Calculations on Al2BiLaO6 (P4/nbm, no. 125) with PBEsol yield a mean atomic volume of 10.8 Å^3/atom.

Calculations on NbTaS5 (I4mm, no. 107) with MACE-MPA-0 (machine-learned potential) yield a mean atomic volume of 35.1 Å^3/atom.